trigonal Cu2Co (space group P-3m1, #164) by HSE06 -> computed band gap 0.0 eV